First-principles data

[rev-vdW-DF2] Al(CH3CH(CH2)CH3)2Cp adsorbed on Al/Ru-terminated RuAl(110) (remark: an adsorbate's ring lies on the surface, and has nearly left its metal): change in zero-point vibrational energy (ZPVE) upon adsorption = -0.13 eV, work-function difference between the surface with and without the adsorbate, one adsorbate per 1.77 nm² = -0.71 eV, wavenumber of the stiffest harmonic adsorbate mode = 3081 cm-1